{"formula": "BaCaFe4O8", "sg": "P-31m", "xc": "r2SCAN+U", "hole effective mass in the ab plane [m₀]": 7.6, "hole effective mass along the c axis [m₀]": 3.9}
{"formula": "Mg2In", "sg": "Pnma", "xc": "r²SCAN", "shortest Mg–In bond length [angstrom]": 3.05}
{"formula": "L12 Ni3Cu", "xc": "r²SCAN", "bare plasma frequency ωpl [eV]": 6.58, "rms band velocity at the Fermi level [×10⁵ m/s]": 4.62, "λ × ρ0 [×10⁻¹⁶ Ω m²]": 6.24, "current spin polarization [%]": 32}
{"formula": "K4CePu3O12", "sg": "No. 12", "xc": "r2SCAN+U", "Bader partial charge averaged over K sites [e]": 0.85, "Bader partial charge averaged over Ce sites [e]": 2.40, "Bader partial charge averaged over Pu sites [e]": 2.65, "Bader partial charge averaged over O sites [e]": -1.15}
{"formula": "BaAg4Al9", "sg": "I4/mcm", "xc": "r²SCAN", "ρλ along the worst axis [×10⁻¹⁶ Ω m²]": 20.6}
{"formula": "BaPtCuGa5", "sg": "Imm2", "xc": "r²SCAN", "number of 4s electrons per gallium atom in filled states": 1.2, "EF-referenced center of mass of the occupied Ga 4s partial DOS [eV]": -6.34, "number of 4p electrons per gallium atom in filled states": 2.2, "EF-referenced center of mass of the occupied Ga 4p partial DOS [eV]": -3.63}
{"formula": "LiAgPdCl6", "sg": "No. 102", "xc": "r²SCAN", "E_above_hull [meV atom⁻¹]": 37, "energy of cohesion [eV atom⁻¹]": 2.72, "density ρ [g/cm3]": 3.59}
{"formula": "KMnCl3·2H2O", "sg": "No. 2", "xc": "r2SCAN+U shifted to the HSE06 gap", "direct optical absorption onset E_onset at 1 μm⁻¹ [eV]": 6.29, "computed excess of the optical onset over the energy gap [eV]": 1.20, "direct optical absorption onset E_onset at 10 μm⁻¹ [eV]": 6.87, "optical absorption coefficient for vertical transitions at a wavelength of 589 nm [per μm]": 0.00, "theoretical maximum power conversion efficiency of a 0.5 μm thick solar cell from direct absorption [%]": 0.0}